DFT results

Within B3LYP-D4/C-PCM with no outer waters, [Zn(C₂H₄NO₂)(OH)(H₂O)₃] in water (octahedral, singlet, ligand bound by 1 amine N and 1 carboxyl O; ligand, in any protonation state: glycinate) is found to have a O-H bond length of the most positive H of 0.971 Å, a zero-point energy of 401.5 kJ/mol and a coordination number of Zn of 6.

A Si vacancy defect next to Zr on the Si site in α-quartz silicon(IV) oxide (charge -1, spin 1/2, about C1 symmetry, nucleus: O with 1 Si at 1.59 Å and 1 Zr at 2.10 Å, part of the defect, 2.66 Å from the atom with the most spin) was studied in r2SCAN on HSE06 geometries, where its quadrupole coupling eQVzz/h of ¹⁷O equals -3.33 MHz and its net spin on the atom (in its Voronoi cell) equals 0.037 electrons.

The reaction OH* + Hthd → thd* + H2O (Hthd = 2,2,6,6-tetramethyl-3,5-heptanedione (enol)) on amorphous Al2O3 with 7.2 OH per nm² (2.22 nm² cell) was studied in optB88-vdW//r2SCAN+rVV10 (remark: not checked against measurements; one patch of a glass that a learned potential made; the slab has a lower form), where its reaction energy (from the separated reactants to the adsorbed products) equals -1.38 eV, its reaction energy (from the separated reactants to the separated products) equals -0.65 eV and its desorption energy of the gaseous product equals 0.73 eV.

Within transition-state theory on rev-vdW-DF2//r2SCAN+rVV10, (tert-butylimido)tris(dimethylamido)tantalum adsorbed on a full inhibitor layer of (dimethylamino)trimethylsilane (bound by SiMe3(NMe2) → SiC5H14N* + ½ H2; 1.9 per nm²), less one molecule per cell, on clean Ru(0001) (1.57 nm² cell, gas at 10 Pa) (remark: not checked against measurements; with estimated vibrations) is found to have a log10 of the equilibrium fractional coverage by the intact molecule, ignoring reactions (250 °C) of -1.9.